Calculated properties

We ran HSE06 on Zr2NbCN2 (Imm2, no. 44) and found that its calculated energy band gap is 0.00 eV.
When cubic double perovskite TaScBa2O6 is calculated with PET-OMat-S (machine-learned potential), the atomic volume is 14.4 Å³/atom.
When InBPAs (Pmm2, no. 25) is calculated with PET-OMat-S (machine-learned potential), the G_Hill is 25.27 GPa, the isotropic Young's modulus in the Voigt–Reuss–Hill (VRH) scheme is 68.67 GPa, the Poisson's ratio (Voigt–Reuss–Hill average) is 0.358, the Vickers hardness (empirical model) is 3.816 GPa, the polycrystalline longitudinal elastic wave velocity vl is 4.797 km/s and the vt (polycrystal) is 2.253 km/s.
When ordered BeTe0.75Se0.25 (Amm2, no. 38) (+3% biaxial strain in the (010) plane, other dimensions held) is calculated with PET-MAD-S 1.6+D3(BJ) (machine-learned potential), the lowest Γ-point phonon frequency excluding acoustic modes (imaginary reported as negative) is 33.04 cm⁻¹.
When rock-salt yttrium monoselenide is calculated with N12, the near-Fermi-level density of states (DOS, window half-width ≈ 0.4 eV) is 0.487 states/eV per atom and the maximum zone-centre phonon frequency ω_max of the modelled cell is 209.6 cm⁻¹.
We ran PBEsol on CdPdCaBa (R3m, no. 160) and found that its enthalpy of formation is -0.37 eV per atom.
We ran GFN1-xTB (tight binding) on SiGe4C (P3m1, no. 156) (+2.25% uniaxial strain along [1-100]) (remark: without LO-TO splitting) and found that its top zone-centre optical mode is 536 cm⁻¹.
We ran r²SCAN on Cr3Si-type RhNb3 (-1% biaxial strain in the (111) plane) (remark: without LO-TO splitting) and found that its top zone-centre optical mode is 301 cm⁻¹.
When ordered Mg0.5Cd0.5SiSb1.5As0.5 (P1, no. 1) is calculated with HSE06, the calculated density is 4.628 g/cm3, the average nearest-neighbor distance ⟨dNN⟩ is 2.525 Å, the unit cell dimension a is 6.209 Å, the length of lattice vector b is 6.284 Å, the c is 7.261 Å and the average bond length from As to its 4 closest atoms is 2.521 Å.
When RuWTa2 (Fm-3m, no. 225) is calculated with r²SCAN, the direction-averaged ωp is 3.829 eV and the directionally averaged resistivity–mean free path product is 23.27 10⁻¹⁶ Ω m².
When SnTi4CdC2 (P-6m2, no. 187) is calculated with r²SCAN, the atomic volume is 14.9 Å³/atom.
We ran r²SCAN on HgAu2SiS3Se (Cm, no. 8) (remark: doubtful) and found that its average electronic part of the relative permittivity is 7.559 and its n∞ (orientational average) is 2.749.
When SnGa2Sr3Si (Imm2, no. 44) (+1.5% shear strain between [001] and [100]) is calculated with PET-OMAD-S (machine-learned potential) (remark: without LO-TO splitting), the top zone-centre optical mode is 276 cm⁻¹.
We ran r2SCAN+SOC on In2La3 (Immm, no. 71) (-3.6% biaxial strain in the (010) plane, other dimensions held) and found that its near-Fermi-level density of states (DOS, window half-width ≈ 0.2 eV) is 0.689 states/eV per atom, its strain energy is 26.65 meV per atom and its average in-plane stress (σxx + σyy)/2 (tensile > 0) is -3.978 GPa.
We ran PBEsol on Ni5Pd (R32) (remark: without LO-TO splitting) and found that its top zone-centre optical mode is 291 cm⁻¹.
When CoPtB2 (Amm2) is calculated with HSE06, the near-Fermi-level density of states (DOS, window half-width ≈ 0.2 eV) is 0.298 states/eV per atom, the average band velocity magnitude at EF is 5.771 10⁵ m/s, the G_Hill is 70.22 GPa, the isotropic Young's modulus in the Voigt–Reuss–Hill (VRH) scheme is 195.9 GPa, the Poisson's ratio (Voigt–Reuss–Hill average) is 0.395 and the polycrystalline longitudinal elastic wave velocity vl is 5.662 km/s.
We ran r2SCAN+rVV10 on Mn2AlPd9 (P-3m1) and found that its enthalpy of formation is -0.45 eV per atom.
We ran SOGGA11 on ordered Cs0.5Rb0.5NaS (P4mm, no. 99) and found that its G_Hill is 4.90 GPa, its isotropic Young's modulus in the Voigt–Reuss–Hill (VRH) scheme is 12.59 GPa, its C11 is 28.66 GPa, its C12 is 0.18 GPa and its C13 is 7.31 GPa.
We ran SevenNet-0 (machine-learned potential) on IrPt2 (P-3m1) and found that its atomic volume is 15.3 Å³/atom.
When Ta2HfC2 (Immm, no. 71) is calculated with MS-B86bl, the calculated energy band gap is 0.00 eV.
When Al4RuMn3Mg4 (Immm, no. 71) is calculated with MACE-MPA-0 (machine-learned potential), the G_Hill is 45.47 GPa, the isotropic Young's modulus in the Voigt–Reuss–Hill (VRH) scheme is 111.3 GPa, the maximum zone-centre phonon frequency ω_max of the modelled cell is 341.8 cm⁻¹, the E_mix (ref. MgRuAl and MgMnAl, both Pmmm) is -19.38 meV per atom, the Poisson's ratio (Voigt–Reuss–Hill average) is 0.224 and the polycrystalline longitudinal elastic wave velocity vl is 6.070 km/s.
We ran HISS+SOC on Cd4BeS5 (I-4, no. 82) and found that its calculated energy band gap is 3.05 eV.
We ran BEEF-vdW on Mg3Cd3S5Te (P3m1, no. 156) (remark: doubtful: the gap is so narrow that the bands may be inverted) and found that its directional harmonic mean hole mass ⟨1/mh*⟩⁻¹ is 0.267 m0.
We ran r2SCAN+rVV10 on In2Ag3Ni (P2/m, no. 10) and found that its atomic volume is 17.2 Å³/atom.
When NiHfY (P4/nmm, no. 129) is calculated with r2SCAN-L, the near-Fermi-level density of states (DOS, window half-width ≈ 0.2 eV) is 0.996 states/eV per atom.
We ran HSE06 on Sr3Si5 (P-62m, no. 189) and found that its near-Fermi-level density of states (DOS, window half-width ≈ 0.2 eV) is 0.297 states/eV per atom, its G_Hill is 36.81 GPa, its isotropic Young's modulus in the Voigt–Reuss–Hill (VRH) scheme is 88.03 GPa, its C11 is 105.6 GPa, its C12 is 24.93 GPa and its C13 is 22.06 GPa.
We ran OFR2 on ordered Sc0.5Al0.5YN2 (R-3m, no. 166) and found that its enthalpy of formation is -1.74 eV per atom.
We ran HSE06 on HgMn4STe4 (R3m, no. 160) (on the lattice of Mg4HgSTe4) and found that its magnetization M is 2.00 μB/atom.
We ran r2SCAN+SOC on Cu7Si (Fm-3m) and found that its enthalpy of formation is -0.04 eV per atom.
We ran LDA on niggliite (SnPt) (-0.8% biaxial strain in the (11-20) plane) and found that its calculated energy band gap is 0.00 eV. Experiment gives unstrained SnPt (B8_1, P63/mmc) a band gap of 0 eV (a metal, no gap).
We ran PBEsol on chalcopyrite silver thioaluminate (I-42d, no. 122) and found that its enthalpy of formation is -0.76 eV per atom.
We ran PBEsol on PdCo4Mn (P2/m, no. 10) (remark: without LO-TO splitting) and found that its top zone-centre optical mode is 309 cm⁻¹.